We ran DFT-r2SCAN on an O atom (bonded to 1 In and 2 Ga; 3.10 Å from the defect) at an O vacancy (charge +2; the missing O was bonded to 1 In and 2 Ga; nearest metals Ga at 1.6 Å, Ga at 2.1 Å, In at 2.3 Å, In at 3.3 Å and Zn at 3.6 Å) in amorphous InGaZnO4 (cooled at 270 K/ps) (remark: such values missed their lab check; a learned potential made the glass; includes a lasting rearrangement of the glass) and found that its C_Q (e²qQ/h) of ¹⁷O is 5.63 MHz and its quadrupole asymmetry parameter η is 0.60.